We ran r²SCAN+rVV10 on a surface Si atom (bonded to 4 Co and 2 Si, and to Ru of the adsorbate; 1.5 Å below the adsorbate-free surface's top heavy atom) beside reacted RuO4 (split into O3Ru (on Co and Si) and O (on Co and Si)) on clean Si-Co-Si trilayer-terminated CoSi2(111) (0.91 nm⁻² coverage) (remark: other products may be lower) and found that its shortest Si–Co bond length is 2.22 angstrom, its largest bond length d(Si–Co) is 2.39 angstrom, its Si-Si bond length (min) is 2.57 angstrom, its longest Si–Si bond length is 2.62 angstrom and its Si(surface)-Ru(adsorbate) bond distance is 2.36 angstrom.